{"compound": "CoV2Te6", "space_group": "C2/m", "method": "r²SCAN+rVV10", "computed single-layer band gap [eV]": 0.00}
{"compound": "SrAs2O4", "space_group": "C2/m", "method": "r²SCAN+rVV10", "computed single-layer band gap [eV]": 4.21, "computed monolayer direct band gap [eV]": 4.25}
{"compound": "AgAu2PS4", "space_group": "I222", "method": "HSE06", "computed single-layer band gap [eV]": 2.90}
{"compound": "MnTaTe4", "space_group": "C2/m", "method": "r²SCAN+rVV10", "computed single-layer band gap [eV]": 0.00}
{"compound": "PtBr2", "space_group": "P2_1/c", "method": "r²SCAN+rVV10", "computed single-layer band gap [eV]": 1.91, "computed monolayer direct band gap [eV]": 1.96, "computed monolayer band gap with spin-orbit coupling [eV]": 1.74}